Computed values

We ran r2SCAN+D3(BJ) on monoclinic Sn2PtS6 (space group C2/m) (-0.5% (001) biaxial strain) and found that its energy relative to the unstrained structure is 0.348 meV per atom and its average in-plane stress (tensile positive) is -0.459 GPa.
We ran PET-OMAD-S (machine-learned potential) on tetragonal CuMo8 (space group I4/mmm) (ε_[110] = +0.5%, uniaxial) and found that its energy relative to the unstrained structure is 0.187 meV per atom and its applied uniaxial stress (σ > 0 for tension) is 0.840 GPa.
When CdSnZn2Te4 (space group I-4) (-0.75% biaxial strain in the (001) plane) is calculated with PBEsol, the energy relative to the unstrained structure is 0.469 meV per atom and the average in-plane stress (tensile positive) is -0.249 GPa.
When orthorhombic SnGe2SiO8 (space group Cmmm) (ε_[010] = +1.6%, uniaxial) is calculated with rigid-ion Morse (force field), the energy relative to the unstrained structure is 3.031 meV per atom and the applied uniaxial stress (σ > 0 for tension) is 6.102 GPa.
When tetragonal SbOBr (space group P4/nmm) (+4.5% (001) biaxial strain) is calculated with r2SCAN+rVV10, the energy relative to the unstrained structure is 37.79 meV per atom and the average in-plane stress (tensile positive) is 6.489 GPa.
When orthorhombic Zr3Co4Si4 (space group Immm) (-2.4% (001) biaxial strain) is calculated with PET-MAD-S 1.6 (machine-learned potential), the energy relative to the unstrained structure is 19.38 meV per atom and the average in-plane stress (tensile positive) is -9.741 GPa.
We ran MEAM (force field) on cubic CoNi7 (space group Fm-3m) (-1.5% (001) biaxial strain, out-of-plane dimension fixed) and found that its energy relative to the unstrained structure is 6.897 meV per atom and its average in-plane stress (tensile positive) is -6.987 GPa.
We ran PET-OMat-S (machine-learned potential) on L12 TiCo3 (space group Pm-3m) (ε_[111] = -1.5%, uniaxial) and found that its energy relative to the unstrained structure is 2.581 meV per atom and its applied uniaxial stress (σ > 0 for tension) is -4.920 GPa.
When Ti4RuFe3 (space group I4/mmm) (-1.5% biaxial strain in the (001) plane) is calculated with SevenNet-l3i5 (machine-learned potential), the energy relative to the unstrained structure is 6.038 meV per atom and the average in-plane stress (tensile positive) is -4.919 GPa.
We ran PET-OMat-S (machine-learned potential) on tetragonal Hf5RhRu4 (space group P4/mmm) (-1% (001) biaxial strain) and found that its energy relative to the unstrained structure is 3.777 meV per atom and its average in-plane stress (tensile positive) is -3.498 GPa.
We ran r2SCAN on cubic Fe13Ge3 (space group Pm-3m) (+0.75% (001) biaxial strain) (remark: doubtful) and found that its energy relative to the unstrained structure is -0.173 meV per atom and its average in-plane stress (tensile positive) is -0.070 GPa.
When tetragonal Y2AuPd3 (space group P4mm) (ε = +1.5% along [100], all other strain components zero) is calculated with HISS, the energy relative to the unstrained structure is 1.687 meV per atom and the applied uniaxial stress (σ > 0 for tension) is 1.835 GPa.
We ran CHGNet 0.3.0 (machine-learned potential) on tetragonal Ta2Ru4CoNi (space group P4/mmm) (ε_[001] = -1%, uniaxial) (remark: doubtful: it relaxed to a cell whose proportions differ from the given one's by over 8%) and found that its energy relative to the unstrained structure is 0.156 meV per atom and its applied uniaxial stress (σ > 0 for tension) is -0.365 GPa.
We ran SevenNet-0 (machine-learned potential) on monoclinic Ca2CoNi3 (space group C2/m) (ε_[010] = +3.6%, uniaxial) and found that its energy relative to the unstrained structure is 5.154 meV per atom and its applied uniaxial stress (σ > 0 for tension) is 2.920 GPa.
When orthorhombic Pb2Sn2SeS3 (space group Cmmm) (ε_[001] = +0.5%, uniaxial) is calculated with N12, the energy relative to the unstrained structure is 0.083 meV per atom and the applied uniaxial stress (σ > 0 for tension) is 0.307 GPa.
We ran rev-vdW-DF2 on trigonal Sb2Te3 (space group P-3m1) (ε_[1-100] = +3%, uniaxial) and found that its energy relative to the unstrained structure is 4.529 meV per atom and its applied uniaxial stress (σ > 0 for tension) is 1.455 GPa.
We ran PBEsol on a free-standing 2D crystal of Ge2S3Te (biaxial in-plane strain ε = -0.8%) (remark: doubtful) and found that its energy relative to the unstrained structure is 1.765 meV per atom.
We ran EDIP (force field) on 36H-SiC (space group P3m1) (ε_[0001] = +1.5%, uniaxial) and found that its energy relative to the unstrained structure is 2.957 meV per atom and its applied uniaxial stress (σ > 0 for tension) is 6.086 GPa.
When monoclinic Sc2Cu6Ge (space group C2/m) (ε_[100] = -1.5%, uniaxial) is calculated with PBEsol (remark: doubtful), the energy relative to the unstrained structure is 1.667 meV per atom.
We ran r2SCAN on orthorhombic RuIrO4 (space group Cmmm) (ε_[010] = +3%, uniaxial) (remark: doubtful) and found that its energy relative to the unstrained structure is 11.93 meV per atom.
We ran PBEsol on monoclinic SrPb2SnTe3S (space group Pm) (ε_[100] = -1%, uniaxial) and found that its energy relative to the unstrained structure is 0.359 meV per atom and its applied uniaxial stress (σ > 0 for tension) is -0.344 GPa.
We ran EAM (force field) on ZrPt6Ag (space group P4/mmm) (+2.4% biaxial strain in the (001) plane, other dimensions held) and found that its energy relative to the unstrained structure is 18.92 meV per atom and its average in-plane stress (tensile positive) is 7.134 GPa.
We ran MACE-MPA-0 (machine-learned potential) on Co7Sn (space group Fm-3m) (+2.4% uniaxial strain along [110], other dimensions held) and found that its energy relative to the unstrained structure is 6.170 meV per atom and its applied uniaxial stress (σ > 0 for tension) is 6.593 GPa.
When tetragonal AgAlSe2 (space group P-4m2) (+1.5% (001) biaxial strain) is calculated with PET-MAD-S 1.6 (machine-learned potential), the energy relative to the unstrained structure is 2.269 meV per atom and the average in-plane stress (tensile positive) is 0.969 GPa.